DFT results

Formula & Symmetry & System & Method & Result \\
\hline
Zn2Si2P3Sb & C2, #5 & - & r2SCAN meta-GGA & cell volume per atom 20.8 Å³ per atom \\
Ag2Au2Ti7Zr & I4mm, #107 & - & BEEF-vdW & electronic DOS in a window of about ±0.4 eV centered on the Fermi energy 0.834 states/eV per atom \\
Sn3Pt2IrRu3Ti3 & Imm2, #44 & +1.5% axial strain in the [100] direction & MACE-MPA-0 (machine-learned potential) & cell volume per atom 16.0 Å³ per atom \\
Cd4SSe2Te & Pmm2 & at 2 GPa & DFT (PBEsol) & cell volume per atom 27.7 Å³ per atom \\
CdMn2Rh3 & P4/mmm & - & DFT (PBEsol) & formation enthalpy -0.10 eV atom⁻¹ \\
Cd2Ba2Sb2O & I4/mmm, #139 & using the Ba2Sr2Sb2O cell parameters & DFT (PBEsol) & electronic DOS in a window of about ±0.2 eV centered on the Fermi energy 0.291 states/eV per atom \\
Ca5B3O9F & Cm & - & HSEsol & calculated bandgap energy 5.85 eV \\
C14H8Se2 & Pbca, #61 & at a pressure of 1 GPa & DFT-LDA & reciprocal of the direction-averaged inverse hole effective mass 1.431 m₀ \\